Computed values

GGA-PBEsol run on Pb3HgS3Se in No. 160 (remark: doubtful: the k-points may have missed a band edge, or a crossing of bands) finished: CBM effective mass = 0.22 m₀
vdW-DF-C09 run on Sb4Te3 in No. 166 (remark: doubtful: it includes the strain energy of another functional's geometry) finished: formation enthalpy = -0.09 eV atom⁻¹
SOGGA run on Ta4VPd in No. 38 finished: density of electronic states g(E) within roughly 0.2 eV on either side of the Fermi level = 0.890 states/eV per atom
HSE run on Mg2Cd4Se5S in P1 finished: formation enthalpy = -0.99 eV atom⁻¹
PET-MAD-S 1.6 (machine-learned potential) run on Ga2AlB2Sb5 in No. 160 finished: cell volume per atom = 24.4 Å3/atom
rev-vdW-DF2 run on AsOF in No. 4, biaxial ε_∥ = -0.5%, (010) plane finished: length of lattice vector a = 3.982 Å, lattice constant b = 4.420 Å, unit-cell parameter c = 5.605 Å, ρ_calc = 3.720 g/cm³, mean nearest-neighbour (NN) spacing = 1.815 Å, shortest center-to-vertex distance in the F coordination polyhedron = 1.826 Å
DD-r2SCANH run on NbOBr2 in No. 5 finished: calculated min. direct gap = 2.571 eV
r²SCAN run on stannite Cu2ZnSiTe4, biaxial ε_∥ = +1.5%, (110) plane finished: cell volume per atom = 27.1 Å3/atom
HSE03 run on CuHg2InS4 in Cm, -3.6% biaxial strain in the (100) plane finished: calculated band gap = 0.41 eV
optB86b-vdW run on MoCo7 in P-6m2 finished: density of electronic states g(E) within roughly 0.2 eV on either side of the Fermi level = 0.926 states/eV per atom, near-E_F spin polarization = -31.41 %, largest atomic spin magnetic moment = 1.549 μ_B
optPBE-vdW run on PbZnS2 in No. 122 finished: harmonic mean of the directional hole effective masses = 0.987 m₀
r²SCAN run on UPO in No. 129 finished: formation enthalpy = -2.14 eV atom⁻¹
rev-vdW-DF2 run on CrPt4Zn in No. 123 (remark: not the ground state) finished: net magnetic moment μ = 0.07 μ_B/atom
HSE run on In5AlP2As4 in No. 99 finished: density of electronic states g(E) within roughly 0.4 eV on either side of the Fermi level = 0.349 states/eV per atom
SCAN run on Co7Sn in No. 225, cell parameters taken from Pd7Sn finished: net magnetic moment μ = 1.50 μ_B/atom
r²SCAN run on CoNiPd2 in No. 187 finished: density of electronic states g(E) within roughly 0.2 eV on either side of the Fermi level = 1.016 states/eV per atom, near-E_F spin polarization = -74.19 %, largest atomic spin magnetic moment = 2.108 μ_B
r2SCAN-L run on NbNi in P4/mmm finished: cell volume per atom = 14.2 Å3/atom
HSE06+D3(BJ) run on CS14 in R-3m, at 6 GPa finished: calculated min. direct gap = 3.061 eV, harmonic mean of the directional hole effective masses = 1.372 m₀
r²SCAN run on V5CoSi2 in No. 115 finished: formation enthalpy = -0.49 eV atom⁻¹
rSCAN run on CdPbP2 in No. 115 finished: optical reflectivity at a wavelength of 589 nm = 32.34 %, index of refraction n for 589 nm light = 3.094, Im(ñ) at 589 nm = 1.237, index of refraction n for 193 nm light = 1.377, Im(ñ) at 193 nm = 2.276
r²SCAN run on AgAuIn4 in No. 40 (remark: doubtful) finished: density of electronic states g(E) within roughly 0.4 eV on either side of the Fermi level = 0.324 states/eV per atom
r²SCAN run on Sn2CrTe2F2 in No. 115, biaxial ε_∥ = +3%, (001) plane (remark: not the ground state) finished: density of electronic states g(E) within roughly 0.4 eV on either side of the Fermi level = 0.501 states/eV per atom, largest atomic spin magnetic moment = 3.818 μ_B, ΔE vs. the undeformed cell = 8.609 meV/atom, ⟨σ_∥⟩ (tension positive) = 1.856 GPa
TASK run on HfGeN2O in No. 9 (remark: doubtful) finished: harmonic mean of the directional hole effective masses = 3.011 m₀
r²SCAN run on Nb2V2PdIn in No. 35 finished: cell volume per atom = 16.4 Å3/atom